DFT results

Calculations on the gas-phase conversion of Ta(CH₃O)₅ to Ta(CH₃O)₄(HCOO) via protonolysis by HCOOH with release of CH₃OH with PW6B95-D3(BJ)//ωB97X-D3(BJ) (remark: the same calculation in ωB97M-V missed its lab check on transition metals' reaction enthalpies) yield a reaction enthalpy at 298 K of -48.1 kJ/mol.